First-principles data

GeSb2Te4 (No. 166), +0.5% biaxial strain in the (0001) plane by MACE-MPA-0 (machine-learned potential) => strain energy 0.201 meV atom⁻¹, average in-plane normal stress (+ tensile, − compressive) 0.192 GPa
Pb4SnSe5 (No. 139), -2% biaxial strain in the (001) plane by LAK => strain energy 10.00 meV atom⁻¹, average in-plane normal stress (+ tensile, − compressive) -2.703 GPa